Simulation summary

molybdenum diarsenide (MoAs₂) (No. 12); HISS; density of electronic states g(E) within roughly 0.2 eV on either side of the Fermi level 0.145 states/eV per atom
Ba3Ti2S6 (I4/mmm), +1% biaxial strain in the (001) plane, other dimensions held; HSE; highest spin magnetic moment among all atomic sites 0.836 μ_B